1. 2H-MoS₂ (space group P63/mmc) with Nb replacing 3.12% of the Mo atoms (5.8×10²⁰ cm⁻³), bulk layered crystal, periodic array of neutral dopants, at the undoped r2SCAN+rVV10 lattice, no spin-orbit coupling: r²SCAN on r²SCAN+rVV10 geometries (remark: not checked against measurements) hole Fermi energy Ev − EF of the undoped host at equal hole density in the rigid-band approximation 0.321 eV, DOS(EF) of the pristine host under equivalent rigid-band hole doping 2.9e+21 per eV per cm³